## amorphous SiO2 with 4.1 OH/nm², reaction O-[C2H6ClSi]* + Hf(NMe2)4 → O-Hf(NMe2)3* + [C2H6ClSi]NMe2 (Hf(NMe2)4 = tetrakis(dimethylamido)hafnium) at a full inhibitor layer of dichlorodimethylsilane (bound by SiMe2Cl2 + H* → SiC2H6Cl* + HCl; 2.8 per nm²), less one molecule per cell,, 1.45 nm² of surface per supercell
ωB97M-V//r²SCAN+rVV10 results
remark: not checked against measurements; from a constrained structure, not a true saddle; one patch of a glass that a learned potential made; the slab has a lower form; the true top may be higher
apparent activation energy relative to the separated reactants: -0.26 eV
surface reaction barrier starting from the adsorbed state: 0.64 eV